Calculated properties

r2SCAN on HSE06 geometries predicts that Si on B's site next to Si on B's site in BN in F-43m (charge +1, spin 1/2, about C2v symmetry, nucleus: N with 4 B at 1.57 to 1.59 Å, 2.98 Å from the atom with the most spin, mean of 2 alike) (remark: in a test radical the isotropic part was over 25% off the all-electron value) has a ¹⁴N isotropic hyperfine coupling constant of 9.54 MHz and a ¹⁴N anisotropic hyperfine constant b (A∥ = a + 2b) of 0.20 MHz.

DD-PBE0 on HSE06 geometries predicts that lithium incorporated on the aluminum sublattice (LiAl) in wurtzite aluminum nitride (charge +1, spin 3/2, about C3v symmetry, nucleus: N with 4 Al at 1.87 to 1.94 Å, 3.13 Å from the atom with the most spin) has a ¹⁴N isotropic hyperfine coupling constant of 0.48 MHz, a ¹⁴N anisotropic hyperfine constant b (A∥ = a + 2b) of 0.26 MHz, a quadrupolar coupling constant CQ for nitrogen-14 of 0.29 MHz and a spin density integrated over the atom's Voronoi cell of 0.026 electrons.

DFT-HSE06 gives the arsenic-calcium pair (AsN–CaGa) in wurtzite gallium nitride (charge +2, spin 1/2, about C1 symmetry, nucleus: N with 4 Ga at 1.94 to 1.97 Å, 3.28 Å from the atom with the most spin) a ¹⁴N isotropic hyperfine coupling constant of 9.42 MHz, a ¹⁴N anisotropic hyperfine constant b (A∥ = a + 2b) of 3.40 MHz, a quadrupolar coupling constant CQ for nitrogen-14 of 0.46 MHz, a quadrupolar asymmetry parameter ηQ of 0.62, a spin density integrated over the atom's Voronoi cell of 0.066 electrons and a site-projected net spin of s character (PAW sphere) of 0.004 electrons.

r2SCAN on HSE06 geometries predicts that the aluminum-aluminum pair (AlSi–AlSi) in β-silicon nitride in No. 176 (charge -1, spin 1/2, about Cs symmetry, nucleus: N with 1 Si at 1.73 Å and 2 Al at 1.87 Å, with the most spin) (remark: in a test radical the isotropic part was over 25% off the all-electron value) has a ¹⁴N isotropic hyperfine coupling constant of 43.3 MHz and a ¹⁴N anisotropic hyperfine constant b (A∥ = a + 2b) of 35.0 MHz.